First-principles data

We ran PBEsol on a neutral O vacancy in HfGeO4 (I41/amd) (36-atom cell, from the pure elements) and found that its formation energy E_f is 3.69 eV.

We ran HSE06 on InAlSe2 (P-1) and found that its calculated lowest direct band-gap energy E_dir is 1.389 eV.

We ran optB88-vdW on Se substituting for N in HfMoN (P4/nmm) (1 in 8) and found that its density of states within about 0.4 eV of the Fermi energy is 0.392 states/eV per atom.

We ran PBEsol on the Sr(K) defect in NiLiK2F6 (No. 225) (1 in 6) and found that its lattice parameter along the a axis is 7.877 Å, its average nearest-neighbor distance at the 12-coordinate dopant site is 2.696 Å and its relative change in volume per atom is 0.115 %.

When the Al(Sb) defect in tetradymite-type Sb2SeTe2 (No. 166) (1 in 14) is calculated with LDA (remark: doubtful: it includes the strain energy of another functional's geometry), the substitution energy E_sub is -0.84 eV.

We ran PBEsol on the Pb(Al) defect (3-fold site) in Al3Ir (No. 194) (16.7% Pb) and found that its lattice parameter along the a axis is 4.481 Å, its length of lattice vector c is 7.714 Å, its average nearest-neighbor distance at the 3-coordinate dopant site is 2.635 Å and its relative change in volume per atom is 9.930 %.

We ran HSE06 on a (110) slab of ZnMg5 (No. 123) (6.7 Å film) and found that its density of states within about 0.2 eV of the Fermi energy is 0.418 states/eV per atom.

We ran r2SCAN on a (010) slab of BiScSe3 (No. 11) (3.9 Å film) and found that its calculated band gap is 2.08 eV.